Computed values

formula  space group  theory  cell volume per atom [Å³/atom]
Rh2SiSe5  Pbam  r2SCAN+rVV10  20.9
IrO3  Fd-3m  DFT (r2SCAN)  15.7